alpha-NaFeO2-type SrHfN2(11-20) slab [R-3m], 6.6 Å film by PET-MAD-S 1.6 (machine-learned potential) -> E_surf 1.4 J/m²
ScInSiGeO7 [P1] by DFT (LDA) -> harmonic average of the effective mass of holes over crystal directions 1.934 m_0